DFT results

Formula, Space group, System, Method, Remark, Substitution energy [eV]
Zn6SeTe5, "Pmm2, #25", "Cd substituting for Zn (Cd(Zn)) (site 1 of 4), 1 in 12", r2SCAN+SOC, doubtful: it includes the strain energy of another functional's geometry, 0.10
D022 Ga3Hf, "I4/mmm, #139", "Sn substituting for Ga (Sn(Ga)) (site 2 of 2), 1 in 27", DFT-r2SCAN, -, 0.40
RuN2, Pnnm, "Au substituting for Ru, 1 in 8", optPBE-vdW, -, 2.37
In3ZnAsSe4, "P1, #1", "Cd substituting for In (Cd(In)) (site 2 of 3), 1 in 12", DFT-HSE06, doubtful: it includes the strain energy of another functional's geometry, 1.49
LaCoIn5 intermetallic, "P4/mmm, #123", "Sr substituting for La (Sr(La)), 1 in 4", OFR2, doubtful: it includes the strain energy of another functional's geometry, 0.88
SrCa7 intermetallic, "Fm-3m, #225", "Zr substituting for Sr (Zr(Sr)), 1 in 4", r2SCAN+SOC, -, 1.72
BeTe, P42/mnm, "Bi substituting for Te, 1 in 16", SCAN, doubtful: it includes the strain energy of another functional's geometry, 2.45
hafnium antimonide (Hf3Sb), "P1, #1", "Sn substituting for Sb (Sn(Sb)), 1 in 8", DFT-HSE06, doubtful: it includes the strain energy of another functional's geometry, 0.64
Zr3TaWC5, R3m, "Hf substituting for Zr (site 3 of 3), 1 in 12", DFT-HSE06, doubtful: the result may have an error that comes from the set-up or the analysis, -0.52
NaBGeO4, "I-4, #82", "Zn substituting for Na (Zn(Na)), 1 in 8", r2SCAN+rVV10+SOC, doubtful: it includes the strain energy of another functional's geometry, 3.96
niobium titanium selenide (Nb2TiSe6), -, "Cl substituting for Se (Cl(Se)) (next to 1 Nb and 2 Ti) in a sheet, 1 in 18", DFT-r2SCAN, doubtful, -1.44
FeIr3 intermetallic, "P4/mmm, #123", "W substituting for Fe (W(Fe)), 1 in 8", optB88-vdW, doubtful: it includes the strain energy of another functional's geometry, -1.29
ScInN2, C2/c, "O substituting for N (next to 3 In and 3 Sc), 1 in 16", DFT-PBEsol, -, -2.04
CuIrS2, P21/m, "Pt substituting for Ir, 1 in 8", DFT-HSE06, doubtful, 1.33
ScTa2Al4, I4/mmm, "Zr substituting for Ta, 1 in 8", PET-OMAD-S (machine-learned potential), -, -0.06
CuBC4N4, P-43m, "Cd substituting for Cu, 1 in 4", DFT-PBEsol, -, 2.29